DFT results

r2SCAN+D3(BJ) gives Al1 P1 S1 Sn1 in P3m1 (remark: without LO-TO splitting) a highest-frequency Γ mode without LO–TO splitting of 392 cm⁻¹.
PBEsol gives Ge1 Ir1 Pd1 in P6_3mc a second-order elastic constant C33 of 164.7 GPa, a second-order elastic constant C44 of 63.67 GPa, an isotropically averaged Drude plasma energy of 5.468 eV, an ab-plane unscreened plasma frequency of 6.056 eV, an ωp ∥ c of 4.042 eV and a (ρλ)_avg over directions of 12.46 10⁻¹⁶ Ω m².
BLYP predicts that Heusler TaNi2Al (remark: without LO-TO splitting) has a highest-frequency Γ mode without LO–TO splitting of 257 cm⁻¹.
evGW0@PBEsol gives NaBiHf2O6 in Imm2 (+2% uniaxial strain along [001], other dimensions held) a theoretical Eg of 4.47 eV.
r2SCAN+D4 gives Bi1 La1 Na2 S4 in P2/m (remark: without LO-TO splitting) a highest-frequency Γ mode without LO–TO splitting of 267 cm⁻¹.
r2SCAN predicts that Li1 Mg1 Rb1 S2 in I-4m2 has a density of 2.582 g/cm^3, an average nearest-neighbour interatomic distance of 2.678 Å, an a-axis length of 4.128 Å, a c of 13.65 Å and an avg. NN distance at the Rb site (20 neighbors) of 3.858 Å.
HSE06 predicts that Cs2 Ge1 Hg1 S4 in C2 (using the Cs2HgSnS4 cell parameters) has a theoretical Eg of 2.88 eV.
evGW0@PBEsol predicts that GeClI in Pnma has a theoretical minimum direct band gap of 3.682 eV.
HSE06 predicts that PrYO2 in R-3m has a magnetic moment of 0.50 μB per atom.
r2SCAN+SOC predicts that Ba1 In2 Sc1 in P4/mmm (using the BaYIn2 cell parameters) has an electronic density of states near the Fermi level (within about 0.2 eV) of 0.758 states/eV per atom and a Fermi velocity averaged over the Fermi surface of 4.231 10⁵ m/s.
HSE06 predicts that SrAg2Se2 in I4/mmm has a ΔEf of -0.94 eV per atom.
LDA gives LaCuSb in I41md an electronic density of states near the Fermi level (within about 0.2 eV) of 0.730 states/eV per atom.
r2SCAN gives Al2 As1 Ga1 N2 in P3m1 a frequency of the lowest Γ-point optical mode (negative values denote imaginary frequencies) of 82.44 cm⁻¹.
PBEsol gives Cs2ZrCl6 in P-3m1 (remark: without LO-TO splitting) a highest-frequency Γ mode without LO–TO splitting of 318 cm⁻¹.
r2SCAN+rVV10 gives ordered W0.75Mo0.25 in Cmmm an electronic density of states near the Fermi level (within about 0.2 eV) of 0.441 states/eV per atom and a Fermi velocity averaged over the Fermi surface of 7.789 10⁵ m/s.
r2SCAN+rVV10 predicts that S2 Sn1 Te2 W1 in P3m1 has an average volume per atom of 25.3 Å³/atom.
RS-DDH predicts that Al1 In1 O6 Sn1 Sr1 in R3 has a theoretical Eg of 5.71 eV.
r2SCAN gives ordered In0.25Ga0.25Al0.5P0.5Sb0.5 in P2 an average volume per atom of 25.9 Å³/atom.
Measurements on MgGeO3 (phase not stated) find a formation enthalpy of -1208.3 kJ/mol (298 K). r2SCAN+D3(BJ) predicts that ilmenite-type MgGeO3 in R-3 (remark: doubtful: it includes the strain energy of another functional's geometry) has a ΔEf of -2.40 eV per atom.
LDA gives BaCd2O3 in P-3m1 a VRH shear modulus G of 45.00 GPa, a Young's modulus (Voigt–Reuss–Hill average) of 121.1 GPa, a second-order elastic constant C11 of 188.0 GPa, a second-order elastic constant C12 of 111.2 GPa and a second-order elastic constant C13 of 99.52 GPa.
HSE06 predicts that ordered CdBe2S2.5Se0.5 in R3m has a theoretical minimum direct band gap of 2.925 eV.
GFN1-xTB (tight binding) gives ordered W0.75Mo0.25S0.5Se1.5 in P3m1 (biaxial ε∥ = +0.75%, (0001) plane) (remark: doubtful: it relaxed to a cell whose proportions differ from the given one's by over 8%; without LO-TO splitting) a highest-frequency Γ mode without LO–TO splitting of 430 cm⁻¹.
HSE06 predicts that Ba1 H1 N1 in I4mm has a theoretical minimum direct band gap of 2.715 eV.
r2SCAN predicts that Cd1 Ir2 Y2 in Immm has an intrinsic resistivity at 300 K of 49.8 μΩ·cm.
r2SCAN+D3(BJ) gives Ag2 Hf1 I6 in R-3 (remark: doubtful) a c of 20.37 Å.
PET-OMat-S+D3(BJ) (machine-learned potential) gives ordered Rb0.5K2.5P in P3m1 (biaxial ε∥ = +1.5%, (0001) plane) (remark: without LO-TO splitting) a highest-frequency Γ mode without LO–TO splitting of 174 cm⁻¹.
DD-RSH-CAM gives chalcopyrite MgSnP2 (+2.4% [110] uniaxial strain) a theoretical minimum direct band gap of 2.026 eV.
mBEEF gives Mg2 Si2 Y1 in P4/mmm (biaxial ε∥ = -1.6%, (001) plane) an average volume per atom of 19.4 Å³/atom.
HSE06 predicts that In1 N6 Y5 in P2/m has a ΔEf of -1.48 eV per atom.
HSE03 predicts that CuCoZnGa in F-43m has a magnetic moment of 0.42 μB per atom.
HSE06 predicts that Pd1 Ru1 Sc2 in P4/mmm (using the Sc2RuNi cell parameters) has an electronic density of states near the Fermi level (within about 0.2 eV) of 0.207 states/eV per atom.
LDA predicts that Ag3Al in Imm2 has an electronic density of states near the Fermi level (within about 0.2 eV) of 0.274 states/eV per atom and a Fermi velocity averaged over the Fermi surface of 10.33 10⁵ m/s.